Calculated properties

| Formula | Symmetry | Theory | Mixing energy relative to CaCrO4 and SrCrO4 in the Imma structure [meV atom⁻¹] |
|---|---|---|---|
| SrCaCr2O8 | C2/m, monoclinic | HSE06 | 0.335 |